| crystal | system | functional | remark | mean Hf nearest-neighbour bond length [Å] | shortest nearest-neighbour bond length at the hafnium atom [Å] | longest Hf nearest-neighbor bond length [Å] | off-site displacement of the hafnium atom [Å] | average distance from the original host atom to its nearest neighbors before substitution [Å] |
|---|---|---|---|---|---|---|---|---|
| GaN (space group P63mc) with 1.39% Hf occupancy of the Ga sites (6.1×10²⁰ Hf atoms per cm³) | r2SCAN cell size and shape kept as before doping, periodically spaced neutral dopants, local point group 3m | r2SCAN | not checked against measurements | 2.030 | 2.028 | 2.035 | 0.05 | 1.948 |